| Crystal | Symmetry | System | Functional | Remark | Result |
|---|---|---|---|---|---|
| Ba4Au3Ge20 | Pm-3n | - | DFT (r2SCAN) | - | principal component of the electric field gradient at the gold site -3.83 ×10²¹ V/m²; asymmetry parameter of the electric field gradient at Au 0.00; magnitude of the Au quadrupole coupling constant 50.6 MHz; position of the highest-frequency peak in the gold NQR spectrum 25.3 MHz |
| Sb2TeSe2 | R-3m | electrons | HSE06 with spin–orbit coupling | - | Seebeck coefficient at 300 K and a carrier concentration of 1e+19 cm⁻³ -188 μV/K |
| La2CuCoO6 | P21/c | - | r²SCAN+U | - | depth of the other spin channel's band edge below the valence band maximum 0.30 eV; opposite-spin conduction band edge above the CBM 0.53 eV |
| ScNiRh4In2 | P4/mmm | - | r²SCAN with spin–orbit coupling | - | magnetic anisotropy constant K 0.59 MJ/m³; magnetocrystalline anisotropy energy 0.45 meV per magnetic atom |
| Sr2CrO4 | Cmce | - | r²SCAN+U | - | ΔE_hull 0.0 meV/atom; volumetric mass density 5.31 g cm⁻³ |
| scheelite-type CaWO4 | - | Cl on the O site | r²SCAN with HSE06 band edges | further charges may be stable | (0/+) donor level above the valence band 3.88 eV; (0/+) donor level below the conduction band 1.81 eV |
| LiMg2RuH7 | P63/mmc | valence-band holes | HSE06 with spin–orbit coupling | The holes are so heavy that they may hop rather than move in bands, which the calculation assumes | Seebeck coefficient at 300 K and a carrier concentration of 1e+18 cm⁻³ 780 μV/K; Seebeck coefficient at 300 K and a carrier concentration of 1e+19 cm⁻³ 582 μV/K; Seebeck coefficient at 300 K and a carrier concentration of 1e+20 cm⁻³ 384 μV/K; Seebeck coefficient at 300 K and a carrier concentration of 1e+21 cm⁻³ 192 μV/K |
| Cs3IrF7 | P4/mbm | 193Ir Mössbauer spectrum | DFT (r2SCAN) | - | Mössbauer quadrupole splitting of iridium -6.98 mm/s; principal component of the electric field gradient at the iridium site -45.2 ×10²¹ V/m²; asymmetry parameter of the electric field gradient at Ir 0.06 |
| SrCa3Au | Pm-3m | - | DFT (r2SCAN) | - | asymmetry parameter of the electric field gradient at Ca 0.00 |
| BaNb2O6 | Pbam | La on Ba's site, in the growth that favours it most | r²SCAN with HSE06 band edges | further charges may be stable | defect formation enthalpy with the Fermi energy at midgap -0.90 eV |
| Ba4RhAuZn2 | P-6m2 | 197Au Mössbauer spectrum | r²SCAN+rVV10 | - | Mössbauer quadrupole splitting of gold 2.77 mm/s; principal component of the electric field gradient at the gold site 26.2 ×10²¹ V/m²; asymmetry parameter of the electric field gradient at Au 0.00 |
| HoAu2 | I4/mmm | - | DFT (r2SCAN) | - | principal component of the electric field gradient at the gold site -12.1 ×10²¹ V/m²; asymmetry parameter of the electric field gradient at Au 0.00; magnitude of the Au quadrupole coupling constant 160 MHz; position of the highest-frequency peak in the gold NQR spectrum 79.8 MHz |
| Ba2IrPdN | P4/mmm | - | r²SCAN+rVV10 | - | magnitude of the Ir quadrupole coupling constant 1319 MHz; position of the highest-frequency peak in the iridium NQR spectrum 660 MHz |
| YAgAu2Al2 | P-3m1 | - | DFT (r2SCAN) | - | principal component of the electric field gradient at the silver site -0.22 ×10²¹ V/m²; principal component of the electric field gradient at the gold site 10.8 ×10²¹ V/m²; asymmetry parameter of the electric field gradient at Au 0.00 |
| SrIrSb2 | Immm | - | r²SCAN+rVV10 | - | principal component of the electric field gradient at the iridium site -11.1 ×10²¹ V/m²; asymmetry parameter of the electric field gradient at Ir 0.32; magnitude of the Ir quadrupole coupling constant 218 MHz; position of the highest-frequency peak in the iridium NQR spectrum 111 MHz |
| CaLa7Mn8O24 | P4/mmm | - | r²SCAN+U | - | nearest-neighbour bond length d(Mn–O) 1.96 angstrom; nearest-neighbour bond length d(Ca–O) 2.40 angstrom; nearest-neighbour bond length d(La–O) 2.43 angstrom |